First-principles data

According to r²SCAN, the Si vacancy near the interface of a SiO2 layer on 4H-SiC(11-20) (0.7 Å into the 4H-SiC from interface 1, at a site bonded to 3 C + 1 O) (remark: one site in one model; the defect moves or rebonds away from this site; includes a wider rearrangement of the stack; the same calculation in HSE06 missed its lab check) has a defect effective U parameter centered on charge state +1 of 1.29 eV.
According to TASK, an As vacancy near the interface of Al2O3 on As-terminated In0.5Ga0.5As(001) (9.7 Å into the In0.5Ga0.5As from interface 1, the upper As-terminated (001) face of In0.5Ga0.5As against Al2O3, at a site bonded to 2 Ga + 2 In) (remark: one site in one model; the same calculation in HSE06 missed its lab check) has a defect effective U parameter centered on charge state +2 of -0.48 eV and a defect effective U parameter centered on charge state +1 of 1.51 eV.
At the HISS level, interstitial H near the Si(111)/SiO2 interface (0.8 Å into the Si from interface 1, bonded to 2 Si at charge +1, bonded to 1 Si at charge -1) (remark: one site in one model; its depth differs with its charge; the same calculation in HSE06 missed its lab check) shows a defect effective U parameter centered on charge state 0 of -0.15 eV.
At the TASK level, extra O atom at an interstitial site near the amorphous HfO2/amorphous InGaZn4O7 interface (0.3 Å into the amorphous HfO2 from interface 2, bonded to 1 O at charge +2, bonded to 1 Hf + 1 In + 1 Zn at charge -2) (remark: one site in one model; includes a wider rearrangement of the stack; the defect moves or rebonds away from this site; not converged with the cell's size; its depth differs with its charge; the same calculation in HSE06 missed its lab check) shows a defect effective U parameter centered on charge state +1 of 1.05 eV and a defect effective U parameter centered on charge state 0 of 0.01 eV.
At the HSE level, an O vacancy near the interface of orthorhombic HfO2(100) on amorphous SiO2 (0.3 Å into the orthorhombic HfO2 from interface 2, at a site bonded to 2 Hf + 1 Si) (remark: one site in one model; this method missed its lab check) shows a defect effective U parameter centered on charge state -1 of 0.34 eV.